| Crystal | Symmetry | System | Theory | Remark | Result |
|---|---|---|---|---|---|
| TiPtAu | P4/nmm | (110) surface, 9.5 Å film | PBEsol | doubtful | DOS near E_F (about ±0.2 eV) 0.602 states/eV per atom |
| Pb2Sn2Te3Se | Cm | - | rev-vdW-DF2 | doubtful | directionally averaged hole effective mass (harmonic mean) 0.222 m0 |
| YPdAuIn | #216 | neutral Y on the In site (YIn), 32-atom cell, from the pure elements | MACE-MPA-0 (machine-learned potential) | - | formation energy E_f -0.23 eV |
| LuMn₂C₂ | #70 | - | r2SCAN | - | ρ 9.307 g/cm^3; ⟨d_NN⟩ 2.006 Å; lattice parameter a 6.198 Å; cell parameter along the b axis 8.194 Å; length of lattice vector c 8.681 Å; mean bond length at the Lu site for 10-fold coordination 2.678 Å |
| Ba₄Mg₂AsO₅ | #5 | close pair | PBEsol | - | calculated highest occupied to lowest unoccupied eigenvalue gap 0.000 eV |
| Ag₃Sn | #194 | - | r2SCAN+rVV10 | - | DOS near E_F (about ±0.4 eV) 0.250 states/eV per atom |
| ZrInSeS | R3m | (11-20) surface, 5.4 Å film | HSE06 | - | vacuum work function 4.12 eV |
| (110) Ca₂LaZn₃ surface | #123 | 10.2 Å film | HSE06 | - | vacuum work function 2.96 eV |
| ScAgGa | #187 | - | r2SCAN | - | ΔE_f -0.48 eV atom⁻¹ |
| MgCdZn6S8 | P-42m | Hg substituting for Zn (site 1 of 3), 1 in 12 | LDA | - | calculated maximum gap around the Fermi energy 1.594 eV; calculated highest occupied to lowest unoccupied eigenvalue gap 1.594 eV |
| (0001) rhombohedral dysprosium oxyfluoride surface | - | 12.6 Å film | PBEsol+SOC | - | vacuum work function 4.57 eV |
| W₅AlN₆ | #156 | neutral W-site vacancy (VW) (site 1 of 5), 48-atom cell | PBEsol | - | DOS near E_F (about ±0.4 eV) 0.494 states/eV per atom |